Calculated properties

Calculations on ScYSb2 (Pmmn) with PET-MAD-S 1.6 (machine-learned potential) (remark: without LO-TO splitting) yield a top zone-centre optical mode of 203 cm^-1.

With PET-OMat-S (machine-learned potential), we obtain for Al2CuAgSe4 (I-42m) (remark: without LO-TO splitting) a top zone-centre optical mode of 371 cm^-1.

With PBEsol, we obtain for Al4GaCu7 (P-1) (remark: without LO-TO splitting) a top zone-centre optical mode of 357 cm^-1.

Calculations on Bi2HgCaBa (Cmc21) with PBEsol (remark: without LO-TO splitting) yield a top zone-centre optical mode of 200 cm^-1.

Calculations on Cu3NiCo3 (R3m) with MACE-MPA-0 (machine-learned potential) (remark: without LO-TO splitting) yield a top zone-centre optical mode of 254 cm^-1.

Calculations on Ni4Cu3Al (I4/mmm) with PBEsol (remark: without LO-TO splitting) yield a top zone-centre optical mode of 333 cm^-1.

Calculations on NbZr4C4 (I4/m) with PBEsol (remark: without LO-TO splitting) yield a top zone-centre optical mode of 646 cm^-1.

With PBEsol, we obtain for CoCu (P4/nmm) (remark: without LO-TO splitting) a top zone-centre optical mode of 284 cm^-1.

With PET-OMat-S (machine-learned potential), we obtain for BiNiLa (F-43m) (remark: without LO-TO splitting) a top zone-centre optical mode of 132 cm^-1.

Calculations on Na3Sr3Sb2Bi (P-62m) with PET-OMat-S (machine-learned potential) (remark: without LO-TO splitting) yield a top zone-centre optical mode of 186 cm^-1.

Calculations on InAu2Ni (I4/mmm) with PBEsol (remark: without LO-TO splitting) yield a top zone-centre optical mode of 175 cm^-1.

Calculations on Pd4ZrHf2Si4 (Immm) with PBEsol (remark: without LO-TO splitting) yield a top zone-centre optical mode of 418 cm^-1.

With EAM (force field), we obtain for AlNiPtMg (F-43m) (remark: without LO-TO splitting) a top zone-centre optical mode of 329 cm^-1.

Calculations on TaZr2Ge6 (C222) with PBEsol (remark: without LO-TO splitting) yield a top zone-centre optical mode of 258 cm^-1.

Calculations on CdSrBaAs2 (Cmc21) with PET-OMat-S (machine-learned potential) (remark: without LO-TO splitting) yield a top zone-centre optical mode of 166 cm^-1.

Calculations on CuPdSr3 (P21/m) with SevenNet-0 (machine-learned potential) (remark: without LO-TO splitting) yield a top zone-centre optical mode of 140 cm^-1.

With PBEsol, we obtain for Ta2Mo3 (R-3m) (remark: without LO-TO splitting) a top zone-centre optical mode of 242 cm^-1.

Calculations on SnPtSc (P63mc) with MACE-MPA-0 (machine-learned potential) (remark: without LO-TO splitting) yield a top zone-centre optical mode of 203 cm^-1.

With PBEsol, we obtain for TaCr2MnO8 (Cmmm) (remark: not the ground state; without LO-TO splitting) a top zone-centre optical mode of 810 cm^-1.

Calculations on half-Heusler NiTiGe (F-43m) with PBEsol (remark: without LO-TO splitting) yield a top zone-centre optical mode of 289 cm^-1.

With PBEsol, we obtain for Au3Co2Hf3 (P-62m) (remark: without LO-TO splitting) a top zone-centre optical mode of 220 cm^-1.

With MACE-MPA-0 (machine-learned potential), we obtain for AlIrRuTi (F-43m) (remark: without LO-TO splitting) a top zone-centre optical mode of 310 cm^-1.

Calculations on Ga2Zn2Pt2Sc (R-3m) with PET-MAD-S 1.6 (machine-learned potential) (remark: without LO-TO splitting) yield a top zone-centre optical mode of 262 cm^-1.

With PBEsol, we obtain for AuCsSe2S (C2/c) (remark: without LO-TO splitting) a top zone-centre optical mode of 313 cm^-1.

Calculations on ZnSi2O5 (Cmcm) with MACE-MPA-0+D3(BJ) (machine-learned potential) (remark: without LO-TO splitting) yield a top zone-centre optical mode of 902 cm^-1.

Calculations on Sc4Pd2CuIn (R-3m) with MACE-MPA-0 (machine-learned potential) (remark: without LO-TO splitting) yield a top zone-centre optical mode of 186 cm^-1.

Calculations on Pd5V4 (I4/mmm) with PBEsol (remark: without LO-TO splitting) yield a top zone-centre optical mode of 281 cm^-1.

Calculations on Ni2Sc3Mg2 (Cmmm) with PET-OMat-S (machine-learned potential) (remark: without LO-TO splitting) yield a top zone-centre optical mode of 252 cm^-1.

With PBEsol, we obtain for Fe5Ni6Ge (Immm) (remark: without LO-TO splitting) a top zone-centre optical mode of 292 cm^-1.

With PBEsol, we obtain for CuGa2AsTe2 (I-4m2) (remark: without LO-TO splitting) a top zone-centre optical mode of 245 cm^-1.

With SevenNet-l3i5 (machine-learned potential), we obtain for Ni2Pt2Co3Fe3 (P4mm) (remark: without LO-TO splitting) a top zone-centre optical mode of 278 cm^-1.

Calculations on Zn2Ca3Ge4 (C2/m) with PBEsol (remark: without LO-TO splitting) yield a top zone-centre optical mode of 238 cm^-1.